First-principles data

HSE run on α-quartz SiO2 (P3221), Ge on Si's site, charge -1, spin 1/2, about C1 symmetry, nucleus: O with 1 Si at 1.59 Å and 1 Ge at 1.88 Å, 1.88 Å from the atom with the most spin, mean of 2 alike (remark: a lower, rearranged state exists) finished: isotropic ¹⁷O hyperfine coupling a = -136 MHz, axial ¹⁷O hyperfine coupling b (A∥ = a + 2b) = -31.5 MHz, net spin on the atom (in its Voronoi cell) = 0.192 electrons, net s spin on the atom (in its PAW sphere) = 0.016 electrons, net p spin on the atom (in its PAW sphere) = 0.151 electrons
r2SCAN on HSE06 geometries run on hafnon (HfSiO₄), pair made of an O monovacancy and an O monovacancy, charge -1, spin 1/2, about C1 symmetry, nucleus: Si with 3 O at 1.69 to 1.70 Å, 3.02 Å from the atom with the most spin (remark: this charge is never the stable one) finished: net spin on the atom (in its Voronoi cell) = 0.086 electrons
GGA-PBEsol run on LaNi₅P₃ (Cmcm, No. 63), geometry optimized at the r²SCAN level, axis convention a < c < b finished: mean Fermi velocity = 2.35 ×10⁵ m/s
rev-vdW-DF2//r2SCAN+rVV10 run on initially bare monoclinic HfO2(-111), after replacing 1.5 O per nm² by 2 Cl each, removal of one surface atom as HfCl4(g), 1.31 nm² cell (remark: not checked against measurements; an upper bound) finished: removal energy (at the easiest site found, with any ligands taken from the surface) = 7.37 eV
ωB97M-V/SMD//B3LYP-D4 run on transformation of H₂O plus Ti(OH)₃(OTiF₃) into TiF₃(OH) plus Ti(OH)₄ under aqueous conditions, un-ionized molecules at 1 M in pure water, without explicit solvation (remark: checked against only a few measurements) finished: Gibbs energy of reaction at 25 °C = 13.9 kJ/mol, electronic energy of reaction = 42.5 kJ/mol
GGA-PBEsol run on Gd,Nb-codoped polar orthorhombic ZrO₂ (Pca2₁) with 3.12% Gd and 3.12% Nb on the cation sites, no applied stress, one quasirandom Zr₃₀GdNbO₆₄ supercell, lowest-energy route found for polarity inversion of 32 f.u., path unconstrained (remark: not checked against measurements) finished: switching barrier = 31.2 meV per formula unit
RPBE//PBE0-D3(BJ) run on the gas-phase reaction IrO3 → IrO2 + O (remark: not checked against measurements) finished: reaction enthalpy at 298 K = 463.6 kJ/mol
RPBE run on Cu (Fm-3m), Pt on Cu's site next to a vacancy of Cu, in the lowest form on its migration path (remark: the same calculation in PBEsol missed its lab check) finished: lowest principal value of the elastic dipole (positive if it expands the crystal) = -0.3 eV, middle principal value of the elastic dipole (positive if it expands the crystal) = 0.1 eV, highest principal value of the elastic dipole (positive if it expands the crystal) = 0.3 eV
r²SCAN run on diamond cubic Si (Fd-3m), Te on Si's site next to interstitial O, charge 0, Cs symmetry, local vibrational mode: the 2nd highest of 2, mostly of atoms other than the defect's O finished: share of the mode's kinetic energy (on a Si 1.63 Å from the defect's O) = 0.47, share of the mode's kinetic energy (on a Si 1.60 Å from the defect's O) = 0.44, share of the mode's kinetic energy (on the defect's O) = 0.06
B3LYP-D4/C-PCM with no outer waters run on aqueous [Ni(H2P2O7)(H2O)5], octahedral, triplet, ligand bound by 1 phosphoryl O, protonated at phosphoryl O ×2; ligand, in any protonation state: pyrophosphate finished: O-H bond length of the most positive H = 0.974 Å, zero-point energy = 470.2 kJ/mol, coordination number of Ni = 6
harmonic transition-state theory on RPBE//rev-vdW-DF2 run on Langmuir–Hinshelwood step cyclo[C(CHCH)CHCHCHCH](a) + O(a) → cyclo[C(CHCH)CCHCHCH](a) + OH(a) over Rh(211) finished: log10 of the forward rate constant in s⁻¹ (200 °C, per site at unit coverages) = -0.1, log10 of the forward rate constant in s⁻¹ (300 °C, per site at unit coverages) = 2.2, log10 of the forward rate constant in s⁻¹ (400 °C, per site at unit coverages) = 3.9, log10 of the backward rate constant in s⁻¹ (300 °C, per site at unit coverages) = 2.9
optB88-vdW//PBE0-D3(BJ) run on gas-phase reaction Ru(dmpd)2 → Ru(CH3C(CH2)CHC(CH2)CH2) + Hdmpd, Hdmpd: 2,4-dimethyl-1,3-pentadiene, dmpd: 2,4-dimethylpentadienyl (remark: the same calculation in ωB97M-V missed its lab check on main-group barriers; the saddle lies below the separated products) finished: activation enthalpy at 298 K (one step) = 237.8 kJ/mol